cubic Eu2IrRh (Fm-3m)
functional: r2SCAN+U
energy of the trivalent state above the divalent one: -0.41 eV per ion
shrinkage in volume from the divalent to the trivalent state: 4.4 %

hexagonal BrEu2N (P63/mmc)
functional: r2SCAN+U
energy of the trivalent state above the divalent one: 0.85 eV per ion
shrinkage in volume from the divalent to the trivalent state: 10.0 %

tetragonal CdEuHSb (P4/nmm)
functional: r2SCAN+U
energy of the trivalent state above the divalent one: 1.26 eV per ion
shrinkage in volume from the divalent to the trivalent state: 6.4 %

Ba2Eu2P2O (I4/mmm)
functional: r2SCAN+U
energy of the trivalent state above the divalent one: 1.08 eV per ion
shrinkage in volume from the divalent to the trivalent state: 6.0 %

PbYbS2 (R-3m)
functional: r2SCAN+U
energy of the trivalent state above the divalent one: 0.76 eV per ion
shrinkage in volume from the divalent to the trivalent state: -0.6 %

tetragonal Mg2NdSi2 (P4/mmm)
functional: r2SCAN+U
energy of the trivalent state above the divalent one: -1.53 eV per ion
shrinkage in volume from the divalent to the trivalent state: 6.2 %

Eu2RhH4 (I4/mmm)
functional: r2SCAN+U
energy of the trivalent state above the divalent one: 0.57 eV per ion
shrinkage in volume from the divalent to the trivalent state: 9.9 %

hexagonal AsCuEu (P63/mmc)
functional: r2SCAN+U
energy of the trivalent state above the divalent one: 0.87 eV per ion
shrinkage in volume from the divalent to the trivalent state: 9.3 %

hexagonal AsEuNi (P63/mmc)
functional: r2SCAN+U
energy of the trivalent state above the divalent one: 0.31 eV per ion
shrinkage in volume from the divalent to the trivalent state: 9.4 %

rhombohedral AsEu2Sb (R-3m)
functional: r2SCAN+U
energy of the trivalent state above the divalent one: -0.10 eV per ion
shrinkage in volume from the divalent to the trivalent state: 11.6 %

trigonal Br2Eu2P (P-3m1)
functional: r2SCAN+U
energy of the trivalent state above the divalent one: 0.39 eV per ion
shrinkage in volume from the divalent to the trivalent state: 10.7 %

hexagonal CuEuPt4 (P-6m2)
functional: r2SCAN+U
energy of the trivalent state above the divalent one: 0.37 eV per ion
shrinkage in volume from the divalent to the trivalent state: 1.7 %

CaEu3N2H2 (Cm)
functional: r2SCAN+U
energy of the trivalent state above the divalent one: 0.51 eV per ion
shrinkage in volume from the divalent to the trivalent state: 10.5 %

tetragonal Eu2ORb2Te2 (I4/mmm)
functional: r2SCAN+U
energy of the trivalent state above the divalent one: 1.41 eV per ion
shrinkage in volume from the divalent to the trivalent state: 5.5 %

cubic Eu2IrPd (Fm-3m)
functional: r2SCAN+U
energy of the trivalent state above the divalent one: -0.02 eV per ion
shrinkage in volume from the divalent to the trivalent state: 5.5 %

monoclinic BrEuNSr (P2/m)
functional: r2SCAN+U
energy of the trivalent state above the divalent one: 1.18 eV per ion
shrinkage in volume from the divalent to the trivalent state: 6.2 %

rhombohedral EuNaSe2 (R-3m)
functional: r2SCAN+U
energy of the trivalent state above the divalent one: -0.93 eV per ion
shrinkage in volume from the divalent to the trivalent state: 5.2 %